Q: What does rev-vdW-DF2 give for the band of the antisymmetric Si-O stretch of OH bonded to Si (one mode per cell) at the reacting site after the step Si-O-H* + HfCl4 → Si-O-HfCl3* + HCl (earlier: SiCl4 binds at O-H and loses Cl as HCl, then H2O replaces the grafted group's Cl with OH, releasing HCl (three times)) on α-cristobalite SiO2(101) with a single-silanol density of 4.9 nm⁻² (in-plane cell area of 1.6 nm²) (remark: not checked against measurements; the product may have lower forms)?
A: The infrared intensity per cell for polarization perpendicular to the surface is 11 km/mol.